Simulation summary

r²SCAN+rVV10 with HSE06 band edges predicts that TiSi₂ (010) [Fddd] deposited on PbClF (001) [P4/nmm] (remark: this method failed a lab check: a barrier's change between two metals on one substrate) has a p-type SBH of 3.84 eV.
r²SCAN with HSE06 band edges gives Cd₃Si on HfO₂ (remark: a learned potential made the glass; doubtful) a p-type SBH of 4.003 eV.
r²SCAN with HSE06 band edges predicts that crystalline TaW on amorphous ZrO2 with 2 O/nm² between them (remark: a learned potential made the glass; doubtful) has a p-type SBH of 4.003 eV.
r²SCAN with HSE06 band edges predicts that FeZn on Al₂O₃ (remark: a learned potential made the glass; doubtful) has a p-type SBH of 4.564 eV.